Simulation summary

Ba2Ir2In3 [C2/m], 193Ir Mössbauer spectrum; r²SCAN; Ir Mössbauer shift δ (w.r.t. Ir metal): 0.03 mm/s
ZnIrFeTi [I-4m2, tetragonal]; r²SCAN; DOS at E$_{F}$ with SOC: 0.37 per eV per atom; cohesive energy including spin-orbit coupling: 4.68 eV per atom
ordered SrIn$_{0.5}$Ga$_{1.5}$Al$_{2}$ [P-4m2, tetragonal]; r²SCAN; interband imaginary permittivity ε″ at 0.5 eV: 38; interband imaginary permittivity ε″ at 0.75 eV: 23; interband imaginary permittivity ε″ at 1 eV: 20; interband imaginary permittivity ε″ at 1.25 eV: 20; interband imaginary permittivity ε″ at 1.5 eV: 22; interband imaginary permittivity ε″ at 2 eV: 30
La$_{6}$As$_{2}$P$_{3}$Se [C2/m, monoclinic]; r²SCAN+rVV10; La 5d partial density of states at the Fermi level per eV per La atom: 0.31; La 4f partial density of states at the Fermi level per eV per La atom: 0.036; As 4s partial density of states at the Fermi level per eV per As atom: 0.001; As 4p partial density of states at the Fermi level per eV per As atom: 0.061; P 3p partial density of states at the Fermi level per eV per P atom: 0.049; Se 4p partial density of states at the Fermi level per eV per Se atom: 0.035
KIn(C$_{2}$O$_{4}$)$_{2}$·4H$_{2}$O [I4$_{1}$/a, tetragonal]; r²SCAN+rVV10 shifted to the HSE06 gap; n(0): 1.57; high-frequency dielectric constant: 2.46; real refractive index (589 nm): 1.59; zero-frequency electronic birefringence Δn(0): 0.004; birefringence at 589 nm: 0.007; Abbe number: 55
Au$_{5}$SrGe$_{2}$ [Immm, orthorhombic]; r²SCAN; interband imaginary permittivity ε″ at 3 eV: 10; interband imaginary permittivity ε″ at 5 eV: 6.2
PdK$_{2}$Br$_{2}$Cl$_{4}$ [I4/mmm, tetragonal]; r²SCAN+rVV10 shifted to the HSE06 gap; theoretical absorption onset relative to the band gap: 0.72 eV; photon energy at which the direct absorption coefficient reaches 10 μm⁻¹: 2.55 eV; coefficient of direct absorption for 589 nm light: 0.010 per μm; maximum theoretical PV efficiency for a 0.5-micrometer-thick absorber (direct absorption only): 10.7 %
Cu$_{2}$Pd$_{6}$Ge [C2/m, monoclinic]; r²SCAN; bare intraband plasma frequency ħω_p: 4.23 eV; lowest unscreened intraband plasma energy over electric-field directions: 3.67 eV; −Re(ε)/Im(ε) at a wavelength of 633 nm: 0.63; solar absorptance of an opaque sample: 32 %; visible transmittance T$_{vis}$ at a film thickness of 10 nm: 25 %; spectral width of the indefinite-permittivity range: 0.00 eV